alpha-Al2O3 (R-3c), C on Al's site next to Ca on Al's site, charge -1, spin 1/2, about C1 symmetry, nucleus: O with 1 C at 1.34 Å, 2 Al at 1.89 to 2.10 Å and 1 Ca at 2.11 Å, 1.34 Å from the atom with the most spin
functional: r²SCAN on HSE06 geometries
remark: in a test radical the isotropic part was over 25% off the all-electron value
isotropic hyperfine parameter a for ¹⁷O: -46.8 MHz
anisotropic part b of the ¹⁷O hyperfine interaction (A∥ = a_iso + 2b): -13.7 MHz

monoclinic HfO₂, Zr_Hf–Ca_Hf, charge -1, spin 1/2, about C1 symmetry, nucleus: O with 1 O at 2.13 Å and 4 Hf at 2.21 to 2.34 Å, 2.13 Å from the atom with the most spin
functional: HSE06 hybrid DFT
remark: this charge is never the stable one
isotropic hyperfine parameter a for ¹⁷O: -70.9 MHz
anisotropic part b of the ¹⁷O hyperfine interaction (A∥ = a_iso + 2b): -57.2 MHz
e²qQ/h for ¹⁷O: -5.59 MHz
EFG asymmetry parameter η: 0.06
net unpaired spin inside the atomic Voronoi polyhedron: 0.348 electrons
spin-up minus spin-down s occupation in the atom's PAW sphere: 0.011 electrons